compound & space group & case & method & result \\
\hline
Bi2O6Pt & P212121 & - & r2SCAN+rVV10 & volume 13.8 Å^3/atom \\
CoFeGe2 & P6/mmm & - & r2SCAN meta-GGA & theoretical band gap Eg 0.00 eV \\
ordered MgHf0.5Zr0.5O3 & R3 & - & r2SCAN meta-GGA & theoretical band gap Eg 5.31 eV \\
Sr4O3 & R-3m & - & r2SCAN meta-GGA & density 4.45 g/cm3; cohesion energy 4.70 eV/atom; DOS(EF) 0.307 per eV per atom \\
In2O3W & Cmcm & spin polarisation off & r2SCAN meta-GGA & heat of formation -1.47 eV/atom \\
NaHgAs & F-43m & - & G₀W₀@HSE06 with spin-orbit coupling & E_inv (G0W0, negative for inverted bands) -1.32 eV; G0W0 class margin 0.29 eV; lasting inversion energy from one-shot GW 0.00 eV \\
GeMn2O4 & I-42d & - & HSE06 hybrid DFT & volume 13.2 Å^3/atom \\
K3CuSb2 & C2/c & - & HSE06 hybrid DFT & theoretical minimum direct energy gap 1.25 eV; bandgap calculated with spin–orbit coupling (SOC) 1.03 eV \\
Bi2CaSe3Te & R3m & - & r2SCAN meta-GGA & volume 30.6 Å^3/atom \\
CCoCr3GeNi & F-43m & - & r2SCAN meta-GGA & volume 11.3 Å^3/atom \\
Fe9Ge & C2 & (100) surface, another cut & r2SCAN meta-GGA & surface formation energy 2.04 J m-2 \\
CoFeLiMg2S5 & P3m1 & - & r2SCAN meta-GGA & total magnetic moment per atom 0.00 Bohr magnetons per atom \\
CrCo3P2 & P21/m & - & r2SCAN meta-GGA & density 7.27 g/cm3; formation energy ΔEcp relative to the most competing phases -8 meV per atom; cohesion energy 4.59 eV/atom; DOS(EF) 0.14 per eV per atom \\
Co2N3Ti3 & I4/mmm & - & r2SCAN meta-GGA & volume 10.0 Å^3/atom \\
ordered Mg0.5Hg0.5S & Pna21 & - & r2SCAN+rVV10 & total magnetic moment per atom 0.00 Bohr magnetons per atom \\
MnCoGa2 & P4/mmm & - & r2SCAN meta-GGA & shear modulus 77 GPa; E-modulus 193 GPa \\
CsTiF3 & P-6m2 & - & HSE06 hybrid DFT & theoretical minimum direct energy gap 1.48 eV \\
Mn5Mo3Zr4 & P-6m2 & double counting: fixed, kelvin: 600 & PBEsol+DMFT at 600 K with a fixed double counting, paramagnetic & theoretical paramagnetic-phase band gap from dynamical mean-field theory 0.0 eV; DMFT persistent local moment 2.00 μ_B; DMFT local moment μ_loc (instantaneous) 2.83 μ_B \\
Mn2O4Si & Pnma & - & HSE06 hybrid DFT & theoretical band gap Eg 3.80 eV \\
Ba3F4P2 & P2/c & - & HSE06 hybrid DFT & theoretical band gap Eg 1.24 eV \\
BaNiO6Se2 & R-3 & - & r2SCAN+U & stabilisation energy of spiral magnetic order with respect to the lowest-energy collinear order 0.6 meV per magnetic atom; turn angle per unit length of the magnetic spiral 228 ° per nm; spin-spiral wavelength λ 16 Å; angular deviation δθ from collinearity for the nearest twisted spin pair in the magnetic spiral 60 ° \\
ZrAu2Al2 & Pbcm & - & r2SCAN meta-GGA & volume 17.5 Å^3/atom \\
Ge2O6Si & C2 & - & HSE06 hybrid DFT & theoretical band gap Eg 6.07 eV \\
Al6Fe2LiPd3 & C2/m & - & r2SCAN meta-GGA & density 6.14 g/cm3; formation energy ΔEcp relative to the most competing phases 26 meV per atom; cohesion energy 4.31 eV/atom; DOS(EF) 0.34 per eV per atom \\